DFT results

NiRh2 [Pmmn] by DFT-r2SCAN → cell parameter a 2.650 angstrom, lattice parameter b 3.709 angstrom, unit-cell edge length c 7.848 angstrom, density 11.39 g/cm3, average distance from each atom to its closest neighbor 2.523 angstrom, separation of the closest pair of atoms 2.479 angstrom
Sc5SiSe5 [C2/m] by DFT-r2SCAN → cell parameter a 12.22 angstrom, lattice parameter b 5.451 angstrom, unit-cell edge length c 7.694 angstrom, density 4.425 g/cm3, average distance from each atom to its closest neighbor 2.693 angstrom, conventional-cell β 108.4 deg